First-principles data

Task: estimate the HSE result for the Ir-Zn compound Ir2Zn3 (R-3m).
Answer: theoretical band-gap energy 0.0 eV

Task: estimate the HSE12 result for Y6O (yttrium oxide) (P-31m) (lattice fixed to that of Sc6O).
Answer: theoretical band-gap energy 0.0 eV

Task: estimate the HSE result for barium sulfite (P2_1/m).
Answer: theoretical band-gap energy 5.9 eV

Task: estimate the r²SCAN result for LaY2NC2 (P-3m1) ((0001) plane strained biaxially by +1%).
Answer: theoretical band-gap energy 0.0 eV